Formula & Space group & Theory & Remark & Result \\
\hline
ZnMgSi₂O₆ & R3, No. 146 & r²SCAN & doubtful: it includes the strain energy of another functional's geometry & formation energy -2.71 eV/atom \\
indium gallium aluminum nitride (In₂GaAlN₄) & C2, No. 5 & r²SCAN & - & volume 13.0 Å³/atom \\